Calculated properties

## diamond cubic Si (space group #227), complex of a vacancy and substitutional Ge, charge +1, spin 1/2, about Cs symmetry, nucleus: Si with 4 Si at 2.36 Å, 5.92 Å from the atom with the most spin, mean of 2 alike
PBEsol on HSE06 geometries results
remark: sensitive to the k-mesh; the isotropic part lacks core polarization
Fermi-contact hyperfine coupling a for silicon-29: -12.6 MHz
anisotropic ²⁹Si hyperfine constant b (A∥ = a + 2b): -1.67 MHz